First-principles data

Compound; Space group; Method; Result
trigonal W₁₈ReS₃₅; P3m1; r2SCAN+rVV10; net magnetization 0.00 μB per atom
KSr2YPtZn3; P3m1; r2SCAN+rVV10; "density ρ 4.42 g cm⁻³; formation energy ΔE_cp relative to the most competing phases 39 meV/atom; cohesion energy 2.98 eV per atom; density of states at the Fermi level 0.70 per eV per atom"